First-principles data

the tetragonal Ir2LaGeP (100) surface (#129) (film thickness 4.1 Å) was studied in r2SCAN meta-GGA (remark: doubtful), where its density of states within about 0.2 eV of the Fermi energy equals 0.623 states/eV per atom.

Within DFT (PBEsol), FrKScAgCl6 (F-43m) is found to have an average high-frequency dielectric constant of 3.583, a directionally averaged long-wavelength refractive index of 1.893 and a linear birefringence (e-ray index minus o-ray index) of 0.000.

the tetragonal Rh2Mg2Si (100) surface (#127) (film thickness 9.1 Å) was studied in r2SCAN meta-GGA, where its vacuum work function equals 3.63 eV.

A neutral Mg interstitial in Mg6GaO8 (Fm-3m) (30-atom cell, from the pure elements) was studied in vdW-DF-C09 (remark: doubtful: it includes the strain energy of another functional's geometry), where its E_form equals -8.30 eV.

hexagonal ZnNi6Hf (#187) was studied in WC, where its magnetic moment equals 0.00 μB/atom.

Within DFT (PBEsol), a (110) slab of Al2NiTa (approximately 8 Å thick, indexed in the unit cell of the ordered structure) is found to have a vacuum work function of 4.42 eV.

Within vdW-DF2, a neutral vacancy on the In sublattice (VIn) in tetragonal In2Pd9Y (#123) (pure-element reservoirs, 24-atom supercell) (remark: doubtful: it includes the strain energy of another functional's geometry) is found to have an E_form of 1.30 eV.

the tetragonal TiScO (110) surface (#129) (film thickness 6.6 Å) was studied in HSE06 hybrid DFT, where its calculated Eg equals 0.00 eV.

the hexagonal SrHOBr (11-20) surface (#186) (film thickness 4.1 Å) was studied in HSE06 hybrid DFT, where its calculated lowest direct band-gap energy E_dir equals 5.497 eV.

the tetragonal SnHfSr2O6 (100) surface (#87) (film thickness 11.4 Å) was studied in r2SCAN meta-GGA, where its E_vac − E_VBM equals 6.32 eV.

the orthorhombic NiSrGe2 (001) surface (#63) (film thickness 6.3 Å) was studied in SevenNet-l3i5 (machine-learned potential), where its surface energy γ equals 0.71 J/m^2.

Cr replacing Fe (CrFe) in full-Heusler Co2FeGe (site fraction 1/8) was studied in DFT (PBEsol), where its density of states within about 0.4 eV of the Fermi energy equals 1.034 states/eV per atom, its spin polarization ratio near the Fermi energy equals -59.81 %, its total spin moment per cell equals 43.09 μB and its highest spin magnetic moment among all atomic sites equals 2.834 μB.

V substituting for Hf in HfZr2S4Se2 (P3m1) (1 in 4) was studied in MS0 (remark: doubtful: the moment doesn't fit the electron count, so bands are partly filled on this k-mesh), where its total spin moment per cell equals 1.223 μB and its highest spin magnetic moment among all atomic sites equals 1.566 μB.

A neutral Nb vacancy in BaSnNb2O8 (P-1) (36-atom cell) was studied in r²SCAN+D3(BJ), where its total spin moment per cell equals 1 μB and its highest spin magnetic moment among all atomic sites equals 0.310 μB.

An ultrathin sheet of monoclinic InBiSb2Se6 (#8) (2-layer stack) was studied in r²SCAN+D3(BJ), where its calculated Eg equals 0.76 eV.

monoclinic PbSr2S3 (#15) was studied in r2SCAN meta-GGA (remark: doubtful), where its electron effective mass m* equals 0.68 m0.

Within DFT (PBEsol), orthorhombic Ru2Cr (#62) is found to have an average volume per atom of 12.8 Å³/atom.

Within HSE12s, rhombohedral Pd4PtSe8 (#166) is found to have a density of states within about 0.4 eV of the Fermi energy of 0.233 states/eV per atom.

Within r2SCAN meta-GGA, S replacing O (SO) in rhombohedral GdRbO2 (#166) (site fraction 1/14) is found to have a total spin moment per cell of 49 μB and a highest spin magnetic moment among all atomic sites of 6.924 μB.

Within HSE06+D3(BJ), orthorhombic VNbMo2Se8 (#25) is found to have a calculated Eg of 0.00 eV.

Within HSE06 hybrid DFT, tetragonal W4Ta3 (#139) is found to have a calculated Eg of 0.00 eV.

Within r2SCAN meta-GGA, hexagonal SnInY4C2 (#187) is found to have an E_form of -0.65 eV per atom.

Within DFT (PBEsol), a neutral Au-on-Ga antisite in Mg3Pd2AuGa3 (P-62m) (27-atom cell) is found to have a density of states within about 0.4 eV of the Fermi energy of 0.333 states/eV per atom.

Within r²SCAN+D3(BJ)-ATM, the (100) surface of AgIn2AsSe2 (I-4m2) (6.4 Å film) is found to have a surface energy γ of 0.61 J/m^2.